First-principles data

With diffusion Monte Carlo on cohesion (with LDA's fixed nodes), we obtain for tetragonal BeMgTe2 in I-42d, No. 122 a DMC atomization energy per atom of 3.18 eV atom⁻¹.
Calculations on Ruddlesden-Popper Zr2Ba3S7 in I4/mmm, No. 139 with diffusion Monte Carlo on cohesion (with LDA's fixed nodes) yield a DMC atomization energy per atom of 5.33 eV atom⁻¹.
With diffusion Monte Carlo on cohesion (with LDA's fixed nodes), we obtain for rhombohedral Sb2TeSe2 in R3m, No. 160 a DMC atomization energy per atom of 2.81 eV atom⁻¹.
Experimentally, SrO (Fm-3m) has a cohesive energy of 1002 kJ/mol (atomization energy of the solid, per formula unit). Calculations on rock-salt SrO with diffusion Monte Carlo on cohesion (with LDA's fixed nodes) yield a DMC atomization energy per atom of 5.23 eV atom⁻¹.
Measurements on CaTe (Fm-3m) find a cohesive energy of 662 kJ/mol (heats of formation). Calculations on B1 CaTe with diffusion Monte Carlo on cohesion (with LDA's fixed nodes) yield a DMC atomization energy per atom of 4.05 eV atom⁻¹.
Calculations on tetragonal LiPN2 in I-42d, No. 122 with diffusion Monte Carlo on cohesion (with LDA's fixed nodes) yield a DMC atomization energy per atom of 4.64 eV atom⁻¹.
With diffusion Monte Carlo on cohesion (with LDA's fixed nodes), we obtain for rhombohedral SrBa2TeO6 in R-3, No. 148 a DMC atomization energy per atom of 4.91 eV atom⁻¹.
Calculations on LiScO2 in I41/amd with diffusion Monte Carlo on cohesion (with LDA's fixed nodes) yield a DMC atomization energy per atom of 6.02 eV atom⁻¹.
Calculations on monoclinic K3HP2O6F2 in Cc, No. 9 with diffusion Monte Carlo on cohesion (with LDA's fixed nodes) yield a DMC atomization energy per atom of 4.63 eV atom⁻¹.
Calculations on LiSCN in Pnma with diffusion Monte Carlo on cohesion (with LDA's fixed nodes) yield a DMC atomization energy per atom of 4.69 eV atom⁻¹.
With diffusion Monte Carlo on cohesion (with LDA's fixed nodes), we obtain for trigonal Ba3Si6O12N2 in P-3, No. 147 a DMC atomization energy per atom of 6.29 eV atom⁻¹.
With diffusion Monte Carlo on cohesion (with LDA's fixed nodes), we obtain for tetragonal K5Cs2O2Br3 in I4/mmm, No. 139 a DMC atomization energy per atom of 2.95 eV atom⁻¹.
Calculations on orthorhombic Ba3P4 in Fdd2, No. 43 with diffusion Monte Carlo on cohesion (with LDA's fixed nodes) yield a DMC atomization energy per atom of 3.82 eV atom⁻¹.
With diffusion Monte Carlo on cohesion (with LDA's fixed nodes), we obtain for triclinic (CH6N3)(N3O4) in P-1, No. 2 a DMC atomization energy per atom of 3.80 eV atom⁻¹.
With diffusion Monte Carlo on cohesion (with LDA's fixed nodes), we obtain for LiClO4 in Pnma a DMC atomization energy per atom of 2.84 eV atom⁻¹.
Calculations on monoclinic SbSe2 in C2/m, No. 12 with diffusion Monte Carlo on cohesion (with LDA's fixed nodes) yield a DMC atomization energy per atom of 2.79 eV atom⁻¹.
Calculations on rhombohedral SeF6 in R-3, No. 148 with diffusion Monte Carlo on cohesion (with LDA's fixed nodes) yield a DMC atomization energy per atom of 2.83 eV atom⁻¹.
Calculations on monoclinic Li4O3H3Br in P2_1/m, No. 11 with diffusion Monte Carlo on cohesion (with LDA's fixed nodes) yield a DMC atomization energy per atom of 3.87 eV atom⁻¹.
Calculations on B6O in R-3m with diffusion Monte Carlo on cohesion (with LDA's fixed nodes) yield a DMC atomization energy per atom of 6.32 eV atom⁻¹.
Calculations on monoclinic Ba8As5H in C2, No. 5 with diffusion Monte Carlo on cohesion (with LDA's fixed nodes) yield a DMC atomization energy per atom of 3.55 eV atom⁻¹.
Calculations on RbBa2I5 in P21/c with diffusion Monte Carlo on cohesion (with LDA's fixed nodes) yield a DMC atomization energy per atom of 3.50 eV atom⁻¹.
When S (Fddd) is measured, the cohesive energy is 66.1 kcal/mol (0 K). Calculations on rhombohedral S in R-3, No. 148 with diffusion Monte Carlo on cohesion (with LDA's fixed nodes) yield a DMC atomization energy per atom of 2.79 eV atom⁻¹.
With diffusion Monte Carlo on cohesion (with LDA's fixed nodes), we obtain for trigonal Mg2SiO4 in P-3m1, No. 164 a DMC atomization energy per atom of 5.78 eV atom⁻¹.
Calculations on K2NaAlAs2 in Ibam with diffusion Monte Carlo on cohesion (with LDA's fixed nodes) yield a DMC atomization energy per atom of 2.76 eV atom⁻¹.
With diffusion Monte Carlo on cohesion (with LDA's fixed nodes), we obtain for (SOF3)(PF6) in Pnma a DMC atomization energy per atom of 3.60 eV atom⁻¹.
With diffusion Monte Carlo on cohesion (with LDA's fixed nodes), we obtain for monoclinic ZrS2Br2 in C2/m, No. 12 a DMC atomization energy per atom of 4.309 eV atom⁻¹.
With diffusion Monte Carlo on cohesion (with LDA's fixed nodes), we obtain for orthorhombic Sb2Se5 in Fdd2, No. 43 a DMC atomization energy per atom of 2.67 eV atom⁻¹.
With diffusion Monte Carlo on cohesion (with LDA's fixed nodes), we obtain for triclinic NaC3H10P2O7N·H2O in P-1, No. 2 a DMC atomization energy per atom of 4.25 eV atom⁻¹.
Experimentally, Na2O (Fm-3m) has a cohesive energy of 210.3 kcal/mol (experimental atomization energy per formula unit). Calculations on antifluorite Na2O with diffusion Monte Carlo on cohesion (with LDA's fixed nodes) yield a DMC atomization energy per atom of 3.02 eV atom⁻¹.
With diffusion Monte Carlo on cohesion (with LDA's fixed nodes), we obtain for monoclinic Be2MgSe3 in Cc, No. 9 a DMC atomization energy per atom of 3.83 eV atom⁻¹.
With diffusion Monte Carlo on cohesion (with LDA's fixed nodes), we obtain for triclinic Ca4Li2Si4O13 in P-1, No. 2 a DMC atomization energy per atom of 6.07 eV atom⁻¹.
As measured, Sc2Se3 (Fddd) has a cohesive energy of 4.91 eV per atom (heats of formation). With diffusion Monte Carlo on cohesion (with LDA's fixed nodes), we obtain for orthorhombic Sc2Se3 in Fddd, No. 70 a DMC atomization energy per atom of 4.99 eV atom⁻¹.